wurtzite GaN [P63mc], F on N's site next to In on Ga's site, charge +1, spin 1/2, about Cs symmetry, nucleus: N with 3 Ga at 1.92 to 1.93 Å and 1 In at 2.12 Å, 2.12 Å from the atom with the most spin, mean of 2 alike; HSE06 hybrid DFT (remark: this charge is never the stable one); isotropic hyperfine parameter A_iso of ¹⁴N 18.1 MHz; ¹⁴N dipolar HFCC A_dip (A∥ = A_iso + 2A_dip) 2.96 MHz; ¹⁴N nuclear quadrupole coupling constant -0.23 MHz; EFG asymmetry parameter η 0.48; net spin within the atom's Voronoi cell 0.060 electrons; net s-electron spin within the atom's projector augmented-wave sphere 0.006 electrons
wurtzite AlN [#186], point defect Co_Al, charge +1, spin 5/2, about C3v symmetry, nucleus: N with 4 Al at 1.88 to 1.91 Å, 3.08 Å from the atom with the most spin; DD-PBE0 on HSE06 geometries; isotropic hyperfine parameter A_iso of ¹⁴N -0.36 MHz; ¹⁴N dipolar HFCC A_dip (A∥ = A_iso + 2A_dip) 0.14 MHz; ¹⁴N nuclear quadrupole coupling constant -0.01 MHz; net spin within the atom's Voronoi cell 0.003 electrons
BN [F-43m], vanadium (V, which isn't a vacancy) on B's site, charge 0, spin 1, about Td symmetry, nucleus: N with 4 B at 1.54 to 1.57 Å, 3.98 Å from the atom with the most spin, mean of 12 alike; DD-PBE0 on HSE06 geometries; isotropic hyperfine parameter A_iso of ¹⁴N 0.33 MHz; ¹⁴N dipolar HFCC A_dip (A∥ = A_iso + 2A_dip) 0.10 MHz; ¹⁴N nuclear quadrupole coupling constant -0.37 MHz; net spin within the atom's Voronoi cell 0.001 electrons
β-Si3N4 [#176], Si_N–Ti_Si pair, charge +2, spin 3/2, on the N site with 3 Si at a mean 1.74 Å, about Cs symmetry, nucleus: N with 3 Si at 1.74 to 1.76 Å and 1 Ti at 2.75 Å, 2.75 Å from the atom with the most spin, mean of 2 alike; PBEsol on HSE06 geometries (remark: the ground state is unsure); isotropic hyperfine parameter A_iso of ¹⁴N 5.04 MHz; ¹⁴N dipolar HFCC A_dip (A∥ = A_iso + 2A_dip) 0.59 MHz; ¹⁴N nuclear quadrupole coupling constant -1.60 MHz; net spin within the atom's Voronoi cell 0.043 electrons